Simulation summary

Q: What does mBJ give for HfGe2SiO8 (Pmmm) (on the lattice of HfSn2SiO8)?
A: The electron effective mass is 0.29 m_e.